## Cu2BaSe2(11-20) surface (P-3m1, No. 164), 8.3 Å film
PBEsol+D3 results
E_vac − E_CBM: 2.75 eV

## AlTlLi2Se4 (I-4, No. 82), neutral thallium monovacancy, 40-atom cell
WC results
net spin magnetic moment per cell: 1 μB
largest local spin magnetic moment μ_spin: 0.176 μB

## Co4MnGe6(001) surface (I-42m, No. 121), 12.8 Å film
PET-OMat-S (machine-learned potential) results
specific surface energy: 1.39 J m-2

## Sr5Si2As (Fmmm), Sn substituting for As, 1 in 4
DFT (r2SCAN) results
average DOS within approximately ±0.4 eV of the Fermi level: 0.321 states/eV per atom

## CdPbS2 (P1, No. 1), cadmium-site zinc (site 3 of 3), 1 in 6
HSEsol+SOC results
calculated maximum bandgap in the neighbourhood of the Fermi energy: 1.265 eV
calculated occupied-unoccupied gap: 1.265 eV

## AlAu6La2(11-20) surface (P-3m1, No. 164), 6.3 Å film
DFT-PBEsol results
specific surface energy: 1.05 J m-2

## Sr2SeBr2 (R-3m, No. 166), 2D slab, 2 layers
PBEsol+D3(BJ)+SOC results
E_vac − E_VBM: 6.56 eV

## Hf5Ru6Sn (Immm)
r2SCAN+SOC results
average DOS within approximately ±0.4 eV of the Fermi level: 0.155 states/eV per atom

## Cu13Ni2(001) surface (P-1, No. 2), 13.9 Å film
MEAM (force field) results
specific surface energy: 1.64 J m-2

## Pb4SSe2Te (R3m, No. 160)
PET-OMat-S (machine-learned potential) results
remark: without LO-TO splitting
ω_max(Γ): 187 cm^-1

## Au6Pd3Mn2(100) surface (C2/m, No. 12), 8.6 Å film
PET-OMat-S (machine-learned potential) results
specific surface energy: 1.22 J m-2

## Pt5ScSb (P4/mmm, No. 123)
HSEsol results
remark: doubtful: the average over energy may be far from the value at the Fermi level itself, and can even change the other way
average DOS within approximately ±0.4 eV of the Fermi level: 0.138 states/eV per atom

## SbAt3 (R-3, No. 148), 2D slab, 3 layers
v2-sregTM results
me*: 0.24 m_0

## TiNbW4N6 (Pmm2), neutral W vacancy (site 1 of 2), 48-atom cell, from the pure elements
DFT-PBEsol results
defect formation energy: -1.32 eV

## UReB3 (P63/mmc), Sc substituting for U, 1 in 12
DFT-PBEsol results
substitutional energy: 0.25 eV

## Ce2Si7(110) surface (Cmmm, No. 65), 22.8 Å film
DFT-PBEsol results
remark: doubtful: the average over energy may be far from the value at the Fermi level itself, and can even change the other way
average DOS within approximately ±0.2 eV of the Fermi level: 0.893 states/eV per atom

## Al3PdZr2 (R-3m, No. 166), zirconium-site hafnium, 1 in 8
MS-PBEl results
remark: doubtful: it includes the strain energy of another functional's geometry
substitutional energy: 0.25 eV

## InAuMgCa(110) surface (C2/m, No. 12), 4.1 Å film
DFT (r2SCAN) results
specific surface energy: 0.87 J m-2

## CuAg3(100) surface (P4/nmm, No. 129), 4.3 Å film
DFT (LDA) results
remark: doubtful: it includes the strain energy of another functional's geometry
specific surface energy: 1.72 J m-2

## NbHf4N4(001) surface (I4/m, No. 87), 6.8 Å film
DFT (r2SCAN) results
mean nearest-neighbour (NN) spacing: 2.184 Å
film thickness measured between the outermost atomic centers: 4.687 Å
closest atom–atom distance: 2.160 Å

## InAl2As3 (Cmc21, No. 36)
hybrid DFT (HSE06) results
volumetric mass density: 4.433 g/cm³
mean nearest-neighbour (NN) spacing: 2.486 Å
cell parameter a: 12.31 Å
cell parameter along the b axis: 7.109 Å
unit-cell parameter c: 6.741 Å
average distance d_avg from In to the 4 nearest atoms: 2.640 Å

## SnPt2Se6, Pb substituting for Sn in a sheet, 1 in 4
DFT (r2SCAN) results
substitutional energy: 0.90 eV

## ZnGaInO4 (R3m, No. 160), oxygen-site bromine (next to 3 Ga), 1 in 28
DFT (r2SCAN) results
substitutional energy: 6.15 eV

## Nb2TiGe6(001) surface (C222, No. 21), 20.3 Å film
HISS results
average DOS within approximately ±0.2 eV of the Fermi level: 0.450 states/eV per atom